vdW-DF-cx predicts that rhombohedral Sr2PdCu (R3m) has a theoretical band gap of 0.00 eV. LDA+SOC gives hexagonal Ru2Cu (P6_3/mmc) a theoretical band gap of 0.00 eV.